Simulation summary

r²SCAN run on ZnScGaO4 (space group R3m) finished: mean on site force constant (Zn) = 174 N/m, mean on site force constant (Sc) = 223 N/m, mean on site force constant (Ga) = 327 N/m, mean on site force constant (O) = 215 N/m
r2SCAN + SOC run on Ca₂Mg₂CuP₃ (space group P6₃/mmc) (remark: The undoped crystal's own electrons and holes change the coefficient by 10 μV/K or more up to 10¹⁹ per cm³ at 900 K, and the second set's often at heavier doping and lower temperature too. Those values hang on the gap, and on giving electrons and holes the same relaxation time. r2SCAN usually makes a gap too narrow. HSE06 gives these bands a gap of 1.15 eV) finished: undoped Seebeck coefficient (a, 600 K) = 38 μV/K, undoped Seebeck coefficient (a, 900 K) = 44 μV/K
r²SCAN run on MgGe₂O₅ (space group P1̄) finished: mean on site force constant (Mg) = 156 N/m, mean on site force constant (Ge) = 495 N/m, mean on site force constant (O) = 280 N/m
r2SCAN+rVV10 run on Th3As4 (space group I-43d) finished: isochoric specific heat at 298 K = 0.169 J/(g K)